Computed values

1. CrRuIrGa (F-43m): DFT (PBEsol) (remark: not the ground state) θD from the mean sound velocity 430.4 K
2. Ag₃Al₂GaS₆ (P31m): HSE06 hybrid DFT θD from the mean sound velocity 321.5 K
3. La3YCu4S4Te4 (P1): HSE06 hybrid DFT θD from the mean sound velocity 266.4 K
4. Rb2In2As2O (C2/m): MACE-MPA-0 (machine-learned potential) θD from the mean sound velocity 183.3 K
5. RbCuZnS₂ (Cmme): PET-MAD-S 1.6 (machine-learned potential) θD from the mean sound velocity 185.4 K
6. MgZn₂Hg₂Se₂Te₃ (P1): PET-MAD-S 1.6+D3(BJ) (machine-learned potential) θD from the mean sound velocity 180.8 K
7. Cs₂Ca₂H₂Cl₃F (Fmmm): PET-MAD-S 1.6 (machine-learned potential) θD from the mean sound velocity 277.2 K
8. MgCdZnHgS₄ (I-4): r2SCAN meta-GGA θD from the mean sound velocity 247.5 K